Formula; Theory; Remark; Reaction energy E_rxn, non-interacting separate adsorbates [eV]
reaction Ti(NH2)CpCl3* → Ti(NH2)CpCl2* + Cl* on N/Ti-terminated TiN(100); optB88-vdW//rev-vdW-DF2; this method puts whole depositions too far uphill; -0.09
reaction RuCp2* + O* → Ru(Cp)* + cyclo[CH(O)CHCHCHCH]* on Ru(10-15); optB88-vdW//rev-vdW-DF2; this method puts whole depositions too far uphill; -0.36